Calculated properties

| compound | symmetry | theory | remark | result |
|---|---|---|---|---|
| Sr4ZnCuO6 | C2/m | DFT-PBEsol | doubtful | harmonic average of the effective mass of holes over crystal directions 1.995 m₀ |
| BeZnCd2S4 | P-42m | DFT (r2SCAN) | - | harmonic average of the effective mass of holes over crystal directions 0.478 m₀; highest Gamma-point phonon wavenumber of the calculated cell 463.3 cm⁻¹ |